1. the product complex of the gas-phase reaction Al(CH3CH(CH3)O)(CH3)2 + HOSiH2OSiH2OH → Al(OSiH2OSiH2OH)(CH3)2 + CH3CH(CH3)OH, singlet; path: proton relay through the neighboring OH; second reactant: a molecular model of a pair of neighbouring silanols; surface modeled: silica: r2SCAN-D4//ωB97X-D3(BJ) (remark: not checked against measurements) H − H(separated reactants) at 298 K -162.9 kJ mol⁻¹